[HSE06] LuAgLi2Cl6 (space group C2/m): theoretical band gap = 4.98 eV
[HSE06] Be3H4Cl2 (space group P1): theoretical least direct gap = 6.79 eV, density = 1.34 g/cm³, energy above competing phases = 26 meV/atom
[r2SCAN] Th2Co17 (space group R-3m): largest atomic moment = 1.91 μB, magnetisation = 1.27 T, size of the spin polarisation at Fermi level = 69 %, lead of parallel spins over the best other order = 96 meV per magnetic atom [lab value: saturation moment per atom = 1.27 μB (Th2Zn17 type, 0 K)]
[PBE] γ-Ga (space group Cmcm): net magnetic moment = 0.00 μB per atom
[PBE] MnMoF6 (space group R-3): largest atomic moment = 4.15 μB, magnetisation = 0.27 T, size of the spin polarisation at Fermi level = 100 %, lead of parallel spins over the best other order = 14 meV per magnetic atom
[r2SCAN] Be2VY3B12 (space group Pbam): volume = 9.7 Å³ per atom
[r2SCAN+rVV10] AlAuTe2 (space group Ibam): volume = 29.3 Å³ per atom
[r2SCAN] Rh2MgGe (space group I4/mmm): theoretical band gap = 0.00 eV
[r2SCAN] Hf3EuLaN5 (space group R3m): density = 11.03 g/cm³, energy above competing phases = 2 meV/atom, cohesive energy = 6.72 eV/atom, states at Fermi level = 0.27 per eV per atom
[r2SCAN] Tl2CdRbP3 (space group P42/mmc): volume = 29.4 Å³ per atom
[r2SCAN+U] Mo2KF7 (space group I4/mmm): formation energy = -2.77 eV per atom
[r2SCAN] Fe11Ba5BO23 (space group P3) (remark: the magnetic order is undecided): largest atomic moment = 3.89 μB, magnetisation = 0.10 T, lead of parallel spins over the best other order = -426 meV per magnetic atom